θ-Al2O3 [C2/m], Ga on Al's site next to N on O's site, charge 0, spin 1/2, on the Al site with 4 O at a mean 1.77 Å and the O site with 3 Al at a mean 1.79 Å, about C1 symmetry, nucleus: Al with 5 O at 1.88 to 2.02 Å and 1 N at 1.90 Å, 1.9 Å from the atom with the most spin by HSE (remark: the isotropic part lacks core polarization) -> principal ²⁷Al hyperfine coupling of smallest magnitude -27.7 MHz, ²⁷Al principal hyperfine constant A<sub>ii</sub> (middle in magnitude) -29.9 MHz, ²⁷Al principal hyperfine constant A<sub>ii</sub> (largest in magnitude) -30.4 MHz